Computed values

a-SiO2 with a surface fluorine concentration of 4.1 at./nm², etch step (*O)2SiF2 + CH3F(g) → (*O)SiF3 + *OCH3 (CH3F breaking the Si-O back bond; once the site has reacted with 1 HF), fourfold-coordinated Si, initially 1.56/1.57 Å from its F neighbors and 1.60/1.60 Å from its O neighbors, 1.60 Å bond dissociates, 1.45 nm² simulation cell by transition-state theory on r2SCAN+rVV10 (remark: this method missed its lab check on barriers; one patch of a glass that a learned potential made; one site of one small amorphous model; the surface is metastable, as it has a lower form) -> log10 reaction rate (s⁻¹ per free site, from gas, 1 Torr, 25 °C) -31.6, log10 reaction rate (s⁻¹ per free site, from gas, 1 Torr, 250 °C) -17.3, log10 reaction rate (s⁻¹ per free site, from gas, 1 Torr, 600 °C) -9.5, log10(k/s⁻¹) for barrier crossing from the adsorbed state at 25 °C -26.3, log10(k/s⁻¹) for barrier crossing from the adsorbed state at 250 °C -10.0, log10(k/s⁻¹) for barrier crossing from the adsorbed state at 600 °C -1.2